Computed values

With TPSS, we obtain for BiO₂ (bismuth oxide) [P4₂/mnm] (remark: doubtful: it includes the strain energy of another functional's geometry) an enthalpy of formation of -1.02 eV/atom.
Calculations on MnCrF₄ (manganese chromium fluoride) [Cmmm] with DFT-PBEsol yield an enthalpy of formation of -2.18 eV/atom.
Calculations on ordered Ta₀.₅Nb₀.₅P [Imm2] with revTPSS (remark: doubtful: it includes the strain energy of another functional's geometry) yield an enthalpy of formation of -1.01 eV/atom.
Calculations on ordered GeSe₀.₅Te₀.₅ [Cm] (Cm-type order, 56% pairs of dissimilar atoms) with PET-OMat-S (machine-learned potential) yield an enthalpy of formation of -0.15 eV/atom.
Calculations on Ba₂CaSn₃O₉ (barium calcium tin oxide) [Cmmm] with DFT-PBEsol yield an enthalpy of formation of -2.25 eV/atom.
With PBE+U, we obtain for Rb₂LiNiF₆ (rubidium lithium nickel fluoride) [Fm-3m] an enthalpy of formation of -2.67 eV/atom.
Calculations on Na2BaV2O7 [Cmcm] with PBE+U yield an enthalpy of formation of -2.38 eV/atom.
Calculations on ordered AlSe₀.₇₅S₀.₂₅ [P3m1] with PBE+D3 (remark: doubtful: it includes the strain energy of another functional's geometry) yield an enthalpy of formation of -0.76 eV/atom.
With PBE+D3(BJ), we obtain for SrHgPI [Pmm2] an enthalpy of formation of -0.79 eV/atom.
With PET-OMat-S (machine-learned potential), we obtain for YScGaN₃ (yttrium scandium gallium nitride) [Cm] an enthalpy of formation of -1.18 eV/atom.
Calculations on BaPbHf₂S₆ (barium lead hafnium sulfide) [P4/mmm] with MACE-MPA-0 (machine-learned potential) yield an enthalpy of formation of -1.37 eV/atom.
With DFT-r2SCAN, we obtain for HfSiC2 [P3m1] (remark: doubtful: it includes the strain energy of another functional's geometry) an enthalpy of formation of -0.20 eV/atom.